Computed values

Calculations on the removal of one surface atom as AuO(g) on clean Au(111) surface after uptake of 10.3 O atoms/nm² (0.87 nm² slab cell) with r2SCAN+rVV10 (remark: not checked against measurements; a rebuilt layer, which a real surface needn't reach; an upper bound) yield a lowest-energy removal cost among the sites examined, any ligands taken off the surface of 4.86 eV. With rev-vdW-DF2//r2SCAN+rVV10, we obtain for the reaction SiH4(g) + Cl* → H* + SiH3Cl(g) (exchange with a surface group; the two bonds swap partners) at a surface Ge atom next to Ge on Cl-covered Si(001)-2×1 (2.36 nm² cell) (remark: not checked against measurements; a higher saddle may lie on the way; other bonds change too; the saddle covers only a later part of the step; the saddle covers only part of the step) an E_a,rev (from adsorbed products) of 1.22 eV. Calculations on the reaction Ni(iPr-dad)2* → Ni(CH3CH(CH3)NCHCHNC(CH3)CH3)(iPr-dad)* + H* on Ni/Si-terminated NiSi(111) precovered with 3.9 Cl per nm² (1.54 nm² cell, iPr-dad: 1,4-diisopropyl-1,4-diazabutadiene) with RPBE//rev-vdW-DF2 (remark: includes a transfer of charge that depends on the cell, and is probably overstated; the layer rearranges into a higher form than its reference, and a lower one may exist; the search may have missed a lower arrangement of the layer; the reactant is unbound in this method, so this means little) yield a forward activation barrier from the adsorbed reactant of 1.39 eV. Calculations on the etch reaction InF3(s) + 2 CH3SH(g) → InF(SCH3)2(g) + 2 HF(g) of periodic bulk crystal of InF₃ [R-3c] with r2SCAN+rVV10 yield an overall reaction energy per removed atom of 2.81 eV. With r2SCAN, we obtain for Ti on Ga's site at the As core of the 90° Shockley partial in cubic GaAs [F-43m] (Burgers vector 1/6⟨112⟩, line along ⟨110⟩, glide plane (111), core structure: glide set, with the double-period reconstruction, one defect per 16.0 Å of line) (remark: this method missed its lab check in Si; includes the potential of a charged line, which depends on the cell) an E_b to the dislocation (E_b > 0 attractive), E_F at midgap, q_core = -1, q_bulk = 0 of 1.04 eV and a segregation energy to the dislocation for charge state -1, sign chosen so that positive means attraction of 1.55 eV. With r2SCAN+rVV10//rev-vdW-DF2, we obtain for the reaction 3/2 [RhCl3]2(g) + 7/2 Si2H6(g) → Rh3Si4(s) + 3 SiHCl3(g) + 9 H2(g) (remark: this method missed its lab check, putting depositions too far uphill) a ΔE_el for the reaction of -18.81 eV, a thermodynamic driving force as ΔG of reaction at 200 °C, each gas at 1 bar of -22.10 eV, a thermodynamic driving force as ΔG of reaction at 300 °C, each gas at 1 bar of -22.71 eV and a thermodynamic driving force as ΔG of reaction at 400 °C, each gas at 1 bar of -23.33 eV. With DD-r2SCAN, we obtain for a N atom occupying an O lattice site paired with an O vacancy in bixbyite In₂O₃ [Ia-3] (total spin moment of 1 μB in the +2 charge state and 0 μB in the +1 charge state, with a metastable structure in the +1 charge state) (remark: one charge is never the lowest (negative U); such values missed their lab check) an E(q = +2, R_eq of q = +1) − E(q = +2, R_eq of q = +2) of 1.06 eV, a dimensionless Huang–Rhys coupling constant S for the defect relaxing in charge state +2 from its charge +1 geometry of 37, an accepting-mode phonon energy ħΩ for charge state +2, along the +2/+1 configuration coordinate of 25 meV, an E(q = +1, R_eq of q = +2) − E(q = +1, R_eq of q = +1) of 1.08 eV, a dimensionless Huang–Rhys coupling constant S for the defect relaxing in charge state +1 from its charge +2 geometry of 30 and an accepting-mode phonon energy ħΩ for charge state +1, along the +2/+1 configuration coordinate of 32 meV. Calculations on an O atom (bonded to 2 In and 2 Ga; to 1 In and 2 Ga without the defect; 2.54 Å from the defect) at interstitial H (charge -1; as H on metal; nearest metals Ga at 1.5 Å, Ga at 2.5 Å, Ga at 2.7 Å, In at 2.9 Å and In at 3.2 Å) in amorphous InGaZnO_x (In/Ga/Zn molar ratio 2/3/1) with HSE06 on r2SCAN geometries (remark: such values missed their lab check; a learned potential made the glass; usually not the lowest form at this charge) yield a ¹⁷O quadrupole coupling constant (C_Q) of 3.82 MHz.